[HISS] interstitial H in amorphous In-Sn oxide (In:Sn = 5:1), 18 sampled sites that can trap electrons, Fermi level at the conduction band minimum (remark: a learned potential made the glass; not checked against measurements): share of sites whose stable charge is +1 = 100 %